Calculated properties

[Stillinger-Weber (force field)] Cd3S2Te2Zn in P3m1, no. 156: wavenumber of the lowest-lying optical phonon at the Brillouin zone centre (negative if imaginary) = 44.00 cm-1
[PET-OMat-S+D3(BJ) (machine-learned potential)] SSe7Sn3Zr in P3m1, no. 156: Hill shear modulus = 19.78 GPa, VRH-averaged elastic modulus E = 50.17 GPa, second-order elastic constant C11 = 108.2 GPa, second-order elastic constant C12 = 34.29 GPa, second-order elastic constant C13 = 14.83 GPa, second-order elastic constant C33 = 35.45 GPa
[LDA] CuInMgS4Zn in I-4, no. 82 (remark: doubtful): static relative permittivity = 9.6
[HSE06] InAl3P3Sb in Pmm2, -1.5% biaxial strain in the (001) plane: average volume per atom = 23.4 Å^3/atom
[PBEsol] L10 NiFe in P4/mmm: wavenumber of the lowest-lying optical phonon at the Brillouin zone centre (negative if imaginary) = 214.5 cm-1
[rMS-RPBEl] MgSSeTeZn2 in P1, no. 1: computed band gap = 1.69 eV
[PBEsol] Co2Ni3Ag in P4/mmm, -0.75% biaxial strain in the (001) plane (remark: without LO-TO splitting): highest phonon wavenumber at q = 0 (without LO–TO splitting) = 281 cm-1
[PBEsol] CNTa2V2 in Imm2, no. 44 (remark: doubtful): electron-phonon coupling constant λ = 0.878, electron mean free path λ (300 K) = 1.263 nm